Formula	Symmetry	Theory	Result
Hf₃VFe₈	No. 160	r2SCAN	mean Bader charge (Hf) 1.35 e; mean Bader charge (V) 0.76 e; mean Bader charge (Fe) -0.60 e
Sc₅Ni₄Au	No. 123	r2SCAN	mean Bader charge (Sc) 1.51 e; mean Bader charge (Ni) -1.51 e; mean Bader charge (Au) -1.51 e
C₁₀H₆N₂O₄S₂	No. 14	r²SCAN+rVV10 shifted to the HSE06 gap	refractive index at long wavelengths 1.99; electronic permittivity 3.97; refractive index at 589 nm 1.60; birefringence at long wavelengths 0.467; birefringence at 589 nm 0.932; onset of direct absorption at 1 per μm 1.83 eV
CaSb10O10S6	C2/c	r²SCAN + spin-orbit coupling	valence spin splitting 0.00 meV; valence spin splitting coefficient α 0.00 eV Å; conduction spin splitting 0.00 meV; conduction spin splitting coefficient α 0.00 eV Å
Na₂ZrPoO₆	No. 148	r2SCAN	formation energy -2.01 eV/atom
WMo₂	No. 69	r2SCAN	absorption of a small sphere in water (400 to 700 nm) 9.2 μm²/μm³; absorption of a small sphere in water (700 to 1350 nm) 4.9 μm²/μm³
ScIr₄B	No. 191	r2SCAN	wavelength (dip in reflectance) 450 nm; reflectance (dip in reflectance) 56 %
K₂H₇P₃O₉	No. 2	r2SCAN	electron mass (at 16° from c) 2.2 m_e; electron mass (at 18° from the normal to the ac plane) 4.2 m_e; electron mass (at 12° from the normal to the bc plane) 7.5 m_e